DFT results

Calculations on the step in which adsorbed CH₃NC(CH₃)NCH₂ and adsorbed O react to give adsorbed CH₃NC(CH₃)NCH and adsorbed OH on Ru(0001) with optB88-vdW//rev-vdW-DF2 (remark: not checked against measurements) yield a reaction energy with each species adsorbed separately of 0.62 eV. Calculations on the reaction cyclo[CH(CH2CH3)CH2CH2CH2CH2CH2]* → cyclo[C(CH2CH3)CH2CH2CH2CH2CH2]* + H* on Mo(111) with r2SCAN+rVV10//rev-vdW-DF2 (remark: not checked against measurements) yield a reaction energy with each species adsorbed separately of -0.09 eV.